silicon vacancy close to the Si(111)/SiO2 interface, 7.8 Å into the Si from interface 2, at a site bonded to 4 Si
functional: hybrid DFT (HSE06)
remark: one site in one model; shallow levels aren't counted; a nearby site is lower; a lower state of another sort isn't counted
stable charge with the Fermi level at the VBM of Si: 0.00 e
stable charge with the Fermi level at the CBM of Si: -2 e

Si(001)/Si4O5N2 interface, Si dangling bond (backed by three Si, a centre of the Pb family) with B in place of the Si near the interface, 0.9 Å into the Si from interface 1
functional: TASK
remark: one site in one model; shallow levels aren't counted
stable charge with the Fermi level at the VBM of Si: 0.00 e
stable charge with the Fermi level at the CBM of Si: -1 e